First-principles data

OH-terminated amorphous SiO2 (4.1 OH nm⁻²), reaction OH* + CF3COOH → O2CCF3* + H2O, in-plane cell area 1.45 nm², pressure of the gas 10 Pa by transition-state theory on ωB97M-V//r2SCAN+rVV10 (remark: r2SCAN+rVV10 missed its lab check on sticking probabilities; one patch of a glass that a learned potential made; the slab has a lower form) → log10 of the net rate per site in s⁻¹, ignoring competing reactions (150 °C) -4.8, log10 of the net rate per site in s⁻¹, ignoring competing reactions (250 °C) -4.3, log10 of the net rate per site in s⁻¹, ignoring competing reactions (350 °C) -3.9, log10 of the net rate per site in s⁻¹, ignoring competing reactions (450 °C) -3.7
NH2/NH-terminated amorphous Si3N4 (4.3 NH2/nm², 4.3 NH/nm²), reaction N-H* + MoO2(acac)2 → N-MoO2(acac)* + Hacac (MoO2(acac)2 = bis(acetylacetonato)dioxomolybdenum) at a full inhibitor layer of acetylacetone (enol) (bound by Hacac + NH2* → C5H7O2* + NH3; 3.4 per nm²), in-plane cell area 1.16 nm², pressure of the gas 10 Pa by transition-state theory on r2SCAN+rVV10 (remark: not checked against measurements; crowded by its periodic images; from a constrained structure, not a true saddle; its edge-sharing tetrahedra may be unusually reactive; one patch of a glass that a learned potential made; the final products' energy is unknown; the slab has a lower form; with estimated vibrations) → log10 of the net rate per site in s⁻¹, ignoring competing reactions (150 °C) -44.7, log10 of the net rate per site in s⁻¹, ignoring competing reactions (250 °C) -36.8, log10 of the net rate per site in s⁻¹, ignoring competing reactions (350 °C) -31.3
OH-terminated amorphous Al2O3 (7.2 OH nm⁻²), reaction C3H7Cl2Si* + H* → C3H8 + Cl2Si* at a full inhibitor layer of trichloro(propyl)silane (bound by Si(nPr)Cl3 + H* → SiC3H7Cl2* + HCl; 2.7 per nm²), 1.11 nm² of surface per supercell by transition-state theory on ωB97M-V//r2SCAN+rVV10 (remark: r2SCAN+rVV10 missed its lab check on layers' densities and losses; a lower path may exist; one patch of a glass that a learned potential made; the loss may only thin the layer; the saddle may be that of another motion; the slab has a lower form; with estimated vibrations) → log10 of the net rate per site in s⁻¹, ignoring competing reactions (150 °C) -16.0, log10 of the net rate per site in s⁻¹, ignoring competing reactions (250 °C) -10.6, log10 of the net rate per site in s⁻¹, ignoring competing reactions (350 °C) -6.9, log10 of the net rate per site in s⁻¹, ignoring competing reactions (450 °C) -4.2
OH-terminated amorphous HfO2 (6.7 OH nm⁻²), reaction Hf(NMe2)4 → HfC8H24N4(H)* (in which the surface's O-H bond parts, with what it took from the surface in brackets; Hf(NMe2)4 = tetrakis(dimethylamido)hafnium) at a full inhibitor layer of trimethoxy(phenyl)silane (bound by SiPh(OMe)3 + H* → SiC8H11O2* + CH4O; 2.5 per nm²), less one molecule per cell,, in-plane cell area 1.19 nm², pressure of the gas 10 Pa by transition-state theory on rev-vdW-DF2//r2SCAN+rVV10 (remark: not checked against measurements; a product has no bond to the surface, and might desorb; one patch of a glass that a learned potential made; the product can fall back, so it assumes a further step that takes 1 s; the reference layer relaxed to a lower form; with estimated vibrations) → log10 of the net rate per site in s⁻¹, ignoring competing reactions (150 °C) -18.7, log10 of the net rate per site in s⁻¹, ignoring competing reactions (250 °C) -19.1, log10 of the net rate per site in s⁻¹, ignoring competing reactions (350 °C) -19.4
bare W(110), reaction [C2H3O2]* + Ta(NMe2)5 → NMe2* + [C2H3O2]Ta(NMe2)4* (Ta(NMe2)5 = pentakis(dimethylamido)tantalum) at a full inhibitor layer of acetic acid (bound by AcOH → C2H3O2* + ½ H2; 7.4 per nm²), less one molecule per cell,, 1.48 nm² cell, gas at 10 Pa by transition-state theory on rev-vdW-DF2//r2SCAN+rVV10 (remark: not checked against measurements; from a constrained structure, not a true saddle; the final products' energy is unknown; with estimated vibrations) → log10 of the net rate per site in s⁻¹, ignoring competing reactions (150 °C) -99.0, log10 of the net rate per site in s⁻¹, ignoring competing reactions (250 °C) -81.3, log10 of the net rate per site in s⁻¹, ignoring competing reactions (350 °C) -69.2
bare (111) face of copper, reaction Hf(NEtMe)4 → C12H31HfN4* + H* (by C-H scission; Hf(NEtMe)4 = tetrakis(ethylmethylamido)hafnium) at a full inhibitor layer of butylphosphonic acid (bound by BuPO3H2 → PC4H10O3* + ½ H2; 5.4 per nm²), in-plane cell area 1.48 nm², pressure of the gas 10 Pa by transition-state theory on optB88-vdW//r2SCAN+rVV10 (remark: not checked against measurements; a surface atom is drawn up, over an unknown barrier; from a constrained structure, not a true saddle; the final products' energy is unknown; with estimated vibrations) → log10 of the net rate per site in s⁻¹, ignoring competing reactions (150 °C) -36.7, log10 of the net rate per site in s⁻¹, ignoring competing reactions (250 °C) -30.5, log10 of the net rate per site in s⁻¹, ignoring competing reactions (350 °C) -26.3
bare (0001) face of ruthenium, reaction HfCp(NMe2)3 → C11H22HfN3* + H* (by C-H scission; HfCp(NMe2)3 = (cyclopentadienyl)tris(dimethylamido)hafnium) at a full inhibitor layer of methanesulfonic acid (bound by MeSO3H → CH3SO3* + ½ H2; 5.7 per nm²), in-plane cell area 1.57 nm², pressure of the gas 10 Pa by transition-state theory on rev-vdW-DF2//r2SCAN+rVV10 (remark: not checked against measurements; a higher saddle may lie on the way; a product has no bond to the surface, and might desorb; an inhibitor lifts off the surface, over an unknown barrier; assumes that the H is carried off; includes a rearrangement of the surface; the inhibitors move aside, over an unknown barrier; with estimated vibrations) → log10 of the net rate per site in s⁻¹, ignoring competing reactions (150 °C) -11.7, log10 of the net rate per site in s⁻¹, ignoring competing reactions (250 °C) -10.8, log10 of the net rate per site in s⁻¹, ignoring competing reactions (350 °C) -10.2